Simulation summary

WSeS in #12 by r²SCAN+D3(BJ)-ATM -> mean atomic volume 19.6 A^3/atom
Ta2NbN3 in #190, neutral Ta_Nb center, 36-atom supercell by r²SCAN -> average DOS within approximately ±0.4 eV of the Fermi level 0.099 states/eV per atom